According to r2SCAN, Au diffusion along the Σ11 symmetric tilt grain boundary of fcc Rh with boundary plane (113) and tilt axis [11̄0] (remark: this method missed its lab check) has an Arrhenius activation energy for diffusion along [11̄0], including any point-defect formation term of 2.48 eV, an Arrhenius activation energy for diffusion along [332̄], including any point-defect formation term of 3.29 eV, an activation energy difference relative to bulk diffusion, along the easiest direction of -0.96 eV and an activation energy in the easiest direction minus the bulk value, plus the segregation energy of -1.29 eV.

According to r2SCAN, Ti diffusion along the Σ17 (530)[001] symmetric tilt grain boundary in bcc Mo (remark: this method missed its lab check) has an Arrhenius activation energy for diffusion along [001], including any point-defect formation term of 2.72 eV and an Arrhenius activation energy for diffusion along [35̄0], including any point-defect formation term of 3.06 eV.

At the RPBE level, Co diffusion along the (21-31) twin boundary in hcp Ru (remark: the same calculation in r2SCAN missed its lab check) shows an Arrhenius activation energy for diffusion along [1̄21̄3̄], including any point-defect formation term of 2.18 eV, an activation energy including any defect formation (in the plane, perpendicular to [-12-1-3]) of 2.71 eV, an activation energy difference relative to bulk diffusion, along the easiest direction of -2.40 eV and an activation energy in the easiest direction minus the bulk value, plus the segregation energy of -2.83 eV.

According to RPBE, Au diffusion along the Σ11 symmetric tilt grain boundary of fcc Ir with boundary plane (113) and tilt axis [11̄0] (remark: the same calculation in r2SCAN missed its lab check) has an Arrhenius activation energy for diffusion along [11̄0], including any point-defect formation term of 2.55 eV, an Arrhenius activation energy for diffusion along [332̄], including any point-defect formation term of 3.44 eV, an activation energy difference relative to bulk diffusion, along the easiest direction of -1.17 eV and an activation energy in the easiest direction minus the bulk value, plus the segregation energy of -1.59 eV.